Computed values

compound  space group  theory  energy of formation [eV per atom]
KCoMnF7  P-1, triclinic  r2SCAN+U  -2.63
LaMg2Hg  Fm-3m  r2SCAN  -0.22